Calculated properties

Q: What does DFT (PBEsol) give for LaSc3 [P-6m2]?
A: The orientationally averaged ρλ figure of merit is 13.74 10⁻¹⁶ Ω m², the (ρλ)_ab is 14.09 10⁻¹⁶ Ω m², the bulk resistivity × MFP, c direction is 13.11 10⁻¹⁶ Ω m², the Poisson's ratio (Hill) is 0.293, the longitudinal sound speed in the polycrystalline material is 4.209 km/s and the v_t (polycrystal) is 2.278 km/s.

Q: What does MS2 give for NaBaAs [F-43m]?
A: The enthalpy of formation is -0.9 eV/atom.

Task: estimate the SCAN result for ordered InP0.6Sb0.4 [I-4m2].
Answer: enthalpy of formation -0.2 eV/atom

Q: What does DFT-LDA give for Zr2AgAl [P4/mmm]?
A: The density of states within about 0.2 eV of the Fermi energy is 0.768 states/eV per atom and the mean carrier speed at the Fermi energy is 4.025 10⁵ m/s.

Q: What does BEEF-vdW give for HfSnO4 [Cmmm] (biaxially strained by -2.25% in the (100) plane)?
A: The E_strained − E_unstrained is 21.81 meV atom⁻¹ and the mean in-plane normal stress in the tension-positive convention is -12.43 GPa.

Q: What does GW (G₀W₀@r2SCAN) give for ZrS2 [C2/m]?
A: The theoretical E_g is 1.9 eV.
As measured, ZrS2 (phase not stated) has a band gap of 1.68 eV (indirect).

Q: What does evGW0@PBEsol give for BaAl2SiSe6 [P1] (biaxially strained by +1.2% in the (010) plane)?
A: The theoretical E_g is 3.8 eV.

Task: estimate the DFT (PBEsol) result for Rb2MgGeTe4 [I-42m] (+0.8% biaxial strain in the (100) plane).
Answer: E_strained − E_unstrained 0.558 meV atom⁻¹ and mean in-plane normal stress in the tension-positive convention 0.326 GPa

Q: What does hybrid DFT (HSE06) give for W5Mo [P4/mmm]?
A: The cell volume per atom is 16 Å^3/atom.

Q: What does DFT (r2SCAN) give for BaSn2 [Imma]?
A: The density of states within about 0.2 eV of the Fermi energy is 0.359 states/eV per atom.

Q: What does hybrid DFT (HSE06) give for ordered Mg0.5Cd0.5Se [P-4m2]?
A: The theoretical minimum vertical band gap is 2.368 eV.

Task: estimate the DFT-LDA result for RbPbIrH6 [P3m1].
Answer: enthalpy of formation -0.3 eV/atom

Task: estimate the hybrid DFT (HSE06) result for ordered CdS0.25Te0.75 [Amm2] (remark: without LO-TO splitting).
Answer: top zone-centre optical mode 238 1/cm

Q: What does optPBE-vdW give for PdCu2 [I4/mmm]?
A: The cell volume per atom is 13 Å^3/atom.

Q: What does hybrid DFT (HSE06) give for ordered Ga0.75Al0.25Sb0.25As0.75 [Amm2]?
A: The theoretical minimum vertical band gap is 0.983 eV and the directionally averaged hole effective mass (harmonic mean) is 0.143 m₀.

Task: estimate the DFT (r2SCAN) result for Al3PSb2 [I-4m2] (remark: without LO-TO splitting).
Answer: top zone-centre optical mode 389 1/cm

Q: What does DFT (r2SCAN) give for Ge7C [Cm]?
A: The lowest zone-center optical phonon frequency (negative if imaginary) is 58.96 1/cm.

Task: estimate the DFT (PBEsol) result for Mo3Pt2Cu3 [P-4m2].
Answer: theoretical E_g 0.0 eV

Task: estimate the hybrid DFT (HSE06) result for ZrNbAs [I4/mmm].
Answer: elastic stiffness coefficient c44 76.32 GPa and Poisson's ratio (Hill) 0.336

Q: What does DFT (PBEsol) give for GeAl2O4 [Ama2] (remark: doubtful)?
A: The electron band mass is 1.13 m₀.

Task: estimate the DFT (PBEsol) result for CaIn2PbI5Br [P1].
Answer: cell volume per atom 41 Å^3/atom

Task: estimate the DFT (r2SCAN) result for V3AlC2 [P63/mmc].
Answer: lattice constant a 2.903 angstrom, unit cell dimension c 17.87 angstrom, theoretical density 5.191 g/cc and average nearest-neighbor distance 2.130 angstrom

Task: estimate the hybrid DFT (HSE06) result for ordered Hf1.5Ti1.5MoGa2 [C2/m].
Answer: theoretical E_g 0.0 eV

Task: estimate the DFT (r2SCAN) result for Ag4AuSn [C2].
Answer: enthalpy of formation 0.0 eV/atom